First-principles data

rev-vdW-DF2 run on ordered Mg₂Hf₀.₅Zr₀.₅Pb in P4/mmm (remark: doubtful: it includes the strain energy of another functional's geometry) finished: energy relative to the composition-weighted average of Mg₂HfPb and Mg₂ZrPb in their P4/mmm forms = -0.232 meV per atom